LiCa3YMg3SeS7 (R3m)
functional: r2SCAN with spin-orbit coupling
coefficient of the k-linear term in the conduction-band-edge spin splitting calculated with r2SCAN: 0.00 eV Å
proportion of Rashba-type spin texture at the CB edge calculated with r²SCAN: 0.00 %
valley splitting at the valence band maximum (r2SCAN): 0.000 meV

Tl3CdCl5(100) (#12)
functional: r2SCAN+rVV10
specific surface energy: 0.23 J m⁻²